DFT results

Task: estimate the r2SCAN+SOC result for Nb6AgAu3 (Amm2).
Answer: volume 17.6 Å3/atom

Q: What does DFT-PBEsol give for IrPdPt2Si4 (Pm) ((010) in-plane biaxial strain of +2%)?
A: The volume is 14.8 Å3/atom.

Q: What does SevenNet-l3i5 (machine-learned potential) give for RuZr5N5 (C2/m) (-1.5% uniaxial strain along [100])?
A: The volume is 13.0 Å3/atom.

Q: What does rev-vdW-DF2 give for AuCl3Co (Cmc21)?
A: The volume is 21.8 Å3/atom.